Calculated properties

At the HISS level, substitutional Fe on the Ga site plus added H near the a-SiO2/a-InGaZnO4 heterointerface (interface model 2) (depth in a-InGaZnO4 = 4.1 Å, relative to interface 1) (remark: one site in one model; shallow levels aren't counted) shows a stable charge with the Fermi level at the VBM of amorphous InGaZnO4 of 2 e and a stable charge with the Fermi level at the CBM of amorphous InGaZnO4 of 1 e.
According to TASK, oxygen vacancy with 2 incorporated hydrogen atoms near the interface of amorphous Al2O3 on amorphous InGaZnO4 (depth in a-InGaZnO4 = 1.6 Å, relative to interface 2) (remark: one site in one model; shallow levels aren't counted; the passivant doesn't stay bonded at the defect; a nearby site is lower; a lower state of another sort isn't counted; includes a wider rearrangement of the stack) has a stable charge with the Fermi level at the VBM of amorphous InGaZnO4 of 4 e and a stable charge with the Fermi level at the CBM of amorphous InGaZnO4 of 2 e.